Simulation summary

NiCu (100) (space group No. 12), 16.2 Å thick film by vdW-DF-C09 → work function 5.17 eV
HfNi2Si2 (100) (space group No. 139), 3.7 Å thick film by r2SCAN → work function 4.49 eV
TiW (space group P21/m), (100) surface, 5.5 Å film by PBE → work function 3.51 eV
W2MoGe2Si4 (100) (space group No. 42), 6.9 Å thick film by rev-vdW-DF2 → work function 4.55 eV
FeGaCl6 (space group No. 146), two-dimensional crystal, 2L by LDA (remark: doubtful) → work function 6.34 eV
MnCoSi (100) (space group No. 62), 5.6 Å thick film by BLYP → work function 3.30 eV
SnSTe (space group P3m1), sheet, 4 layers by r²SCAN+D3(BJ) → work function 5.59 eV
rock-salt hafnium carbide (001) (space group No. 225), 9.2 Å thick film by WC → work function 3.84 eV [measured: HfC (Fm-3m): work function = 3.3 eV (approximate value)]
CoAl2 (space group I4/mmm), (001) surface, 12.4 Å film by r2SCAN → work function 2.94 eV
TiTaCo2Si2 (space group Pmn21), (100) surface, 3.6 Å film by PBEsol → work function 4.55 eV
AlIn3Se4, point defect Hg_In (site 2 of 3) in a sheet, 1/9 substitution by r2SCAN (remark: doubtful) → work function 5.72 eV
LaCu2In, (110) slab, thickness ≈ 7 Å, Sc substituted for the outermost In by PBEsol → work function 3.00 eV
Ta4MoS10 (space group Cm), sheet, 1 layer by LDA → work function 6.08 eV
WGeSi (space group Cmcm), (001) surface, 9.3 Å film by r2SCAN → work function 4.43 eV
NbWTe4 (space group No. 8), two-dimensional crystal, 3L by vdW-DF-C09 → work function 5.12 eV
zirconium ditelluride (space group No. 164), two-dimensional crystal, 3L by PW91 → work function 4.84 eV
HfTiSi2 (010) (space group No. 31), 6.6 Å thick film by PBEsol → work function 2.94 eV
WMoO4 (space group Cmmm), (010) surface, 10.5 Å film by PBE → work function 5.16 eV
bismuth-I (0001), 11.6 Å thick film by r²SCAN+D4 (remark: doubtful) → work function 4.21 eV [measured: Bi (R-3m): work function = 4.35 eV (polycrystal)]
NbWS4 (space group Pm), sheet, 1 layer by LDA → work function 6.20 eV
Mo4S3Te5 (space group No. 6), two-dimensional crystal, 1L by PBE+D3(BJ) (remark: doubtful) → work function 4.94 eV
MoCo2B4 (space group Immm), (001) surface, 18.5 Å film by r2SCAN → work function 5.05 eV
B31 rhodium germanide (100), 11.3 Å thick film by PBE → work function 4.54 eV
RuPt (11-20) (space group No. 187), 9.6 Å thick film by r2SCAN → work function 4.88 eV
Ag2F (space group P-3m1), (11-20) surface, 5.8 Å film by PBE+D4 → work function 4.70 eV
RuCoSi2 (001) (space group No. 4), 9.1 Å thick film by LDA → work function 4.77 eV
tungsten diphosphide (010) (space group No. 36), 22.3 Å thick film by PBEsol → work function 4.95 eV
RuNiSi2 (001) (space group No. 4), 13.7 Å thick film by LDA → work function 4.70 eV
TaNbN2 (010) (space group No. 26), 5.7 Å thick film by PBE → work function 4.45 eV
Ta2Te3S, two-dimensional crystal by revPBE → work function 4.90 eV
NbAs (space group I41md), (100) surface, 8.6 Å film by rSCAN → work function 4.77 eV
PtRu2GaAl2 (100) (space group No. 65), 10.6 Å thick film by PBEsol → work function 4.91 eV